DFT results

formula & symmetry & system & theory & ionization energy [eV] \\
\hline
orthorhombic CrVO4 & Cmcm & (001) surface, ending in half a plane of Cr over O, from the bulk band edges & HSE06 hybrid DFT & 7.5 \\
stibnite Sb2S3 & Pnma & (201) surface, ending in half a plane of S over S (out of SbS), Sb (out of SbS), Sb and S, from the bulk band edges & HSE06 hybrid DFT & 6.1 \\
RbMg(CO$_3$)F(11$\bar{2}$0) & P$\bar{6}$2m, no. 189 & top layer MgF, then Mg$_2$OF$_2$, from the bulk band edges & HSE06 hybrid DFT & 6.9 \\
mikasaite (ferric sulfate) & - & (0001) slab, top layer Fe, then 3 O, from the bulk band edges & HSE06 hybrid DFT & 10.3 \\
AgAlTeS(110) & I2$_1$2$_1$2$_1$, no. 24 & top layer AgAlTe$_2$, then S, from the bulk band edges & r2SCAN+rVV10 & 5.7 \\
Bi$_6$MgNb$_3$O$_{18}$(100) & P1, no. 1 & top layer O, then Bi, from the bulk band edges & HSE06 hybrid DFT & 6.2 \\
Ba2AlS4 & P-1 & (001) surface, ending in Ba over S, from the bulk band edges & HSE06 hybrid DFT & 4.2 \\
Rb$_2$WCl$_6$(110) & C2/m, no. 12 & top layer RbCl$_3$, then W, from the bulk band edges & HSE06 hybrid DFT & 5.7 \\